Simulation summary

| formula | space group | system | method | remark | result |
|---|---|---|---|---|---|
| zinc-blende GeSi | - | point defect F(Ge) | r²SCAN with HSE06 band edges | - | maximum stable charge state, q_max 1 e; lowest stable charge state q -1 e |
| ZrO2 | P42/nmc | interstitial Pt | DD-RSH-CAM | a further charge may be stable; a lower state may be missing; this method missed its lab check | maximum stable charge state, q_max 5 e; lowest stable charge state q 0.00 e |
| YAl₃N₄ | Cm, monoclinic | point defect H(N), ordered alloy, lattice site 2a, coordination shell Al ×2, Y ×2 at avg. 1.99 Å | r²SCAN with HSE06 band edges | - | maximum stable charge state, q_max 2 e; lowest stable charge state q 0.00 e |
| wurtzite BeO | - | point defect Cu(Be) | DFT-HSE06 | this method missed its lab check | maximum stable charge state, q_max 1 e |